Computed values

## CaYPd4Si2P2 (space group P4mm), +1% uniaxial strain along [110]
r²SCAN results
volume: 16.9 Å^3/atom

## WSnS2Se2 (space group P-6m2)
LDA results
volume: 20.2 Å^3/atom